DFT results

formula, space group, case, method, bulk value of the shortest Ti bond length [angstrom], Löwdin atomic charge on Ti (bulk) [e]
ruthenium (Ru), "P63/mmc, no. 194", "Ti_Ru at the prismatic ⟨a⟩ edge dislocation, slip vector 1/3⟨11-20⟩, slip plane (1-100), dislocation line parallel to [0001], linear defect density 1 per 8.5 Å", DFT-PBEsol, 2.64, 0.34